Calculated properties

Crystal & Space group & Case & Functional & Remark & Ballistic conductance projected onto layer 1 from the top (Al), normalised to the total [%] & Ballistic conductance projected onto layer 2 from the top (Al), normalised to the total [%] & Ballistic conductance projected onto layer 3 from the top (Hf), normalised to the total [%] & Ballistic conductance projected onto layer 4 from the top (Al), normalised to the total [%] & Ballistic conductance projected onto layer 5 from the top (Al), normalised to the total [%] \\
\hline
Al3Hf & I4/mmm & free-standing 0.81 nm thick (101) film, D022 structure, 9 atomic layers, both faces Al-terminated and cut 0.90 Å above the next Al layer, 300 K, current along [010], by projection on atomic spheres & r2SCAN & partly reconstructed from the ideal cut & 5.5 & 3.2 & 36.4 & 2.8 & 4.3 \\